Computed values

When the bond-breaking step that turns adsorbed CH3C into adsorbed CH2C plus hydrogen adatom on Si/Ti-terminated Ti5Si3(0001) is calculated with optB88-vdW//rev-vdW-DF2 (remark: not checked against measurements; the program warned about an electronic state), the reaction energy with each species adsorbed separately is -0.68 eV.
When the reaction Ga-O + HF → Ga-F + H-O of one molecule with one Ga-O bond in amorphous-phase InGaZnO4 (for cleavage of one 1.89 Å bond chosen for its low final-state energy, with attack on Ga bound to 5 O and the leaving O bridging 2 Ga and 1 Zn at 96° and 149° to the cleaved bond) is calculated with rev-vdW-DF2 on r²SCAN+rVV10 geometries (remark: the same calculation in r2SCAN+rVV10 missed its lab check on reaction energies; a learned potential made the glass; other bonds change too; the search is unsure in glasses with a metal; the molecule falls apart with no barrier; the attacked bond doesn't fully break), the reaction energy relative to the gas-phase molecule and the pristine glass (negative = exothermic) is -1.05 eV.
When the TiSi2(131) surface step C2H4(ad) → CH2CH(ad) + H(ad) (Strukturbericht C54, Si/Ti-terminated, cell edges a < b < c) is calculated with RPBE//rev-vdW-DF2 (remark: not checked against measurements), the reaction energy with each species adsorbed separately is 0.16 eV.
We ran rev-vdW-DF2 on the reaction MoO2Br2* + SiH3* → MoO2Br* + SiH3Br* on Si-terminated hexagonal MoSi2(10-11) (remark: this method puts whole depositions too far uphill) and found that its reaction energy with each species adsorbed separately is 0.59 eV.
We ran r²SCAN+rVV10//rev-vdW-DF2 on the bond scission of adsorbed SiH2Br that gives SiH2* and Br* on molybdenum (110) (remark: not checked against measurements) and found that its reaction energy with each species adsorbed separately is -1.28 eV.
We ran RPBE//r²SCAN+rVV10 on the etch step *NbOCl2 + *Cl → NbOCl3(g) (the Nb is an adatom, and takes Cl from the terrace) on Nb(110) with a terrace Cl density of 4.9 per nm² (surface area of 1.23 nm² per cell) (remark: not checked against measurements; the initial surface has a lower form) and found that its ΔE_rxn (to separated products) is 2.02 eV and its reaction energy to the adsorbed products, before desorption is -0.09 eV.
When the reaction CCHCHCCHC* → CCHCHC* + CHC* on Ru(0001) is calculated with rev-vdW-DF2 (remark: not checked against measurements), the reaction energy with each species adsorbed separately is -0.03 eV.
We ran optB88-vdW//rev-vdW-DF2 on the formation of Mo(NH2)(CO)3* and H* from Mo(NH3)(CO)3* on the Mo/N-terminated β-Mo2N(001) slab (remark: this method puts whole depositions too far uphill) and found that its reaction energy with each species adsorbed separately is -0.25 eV.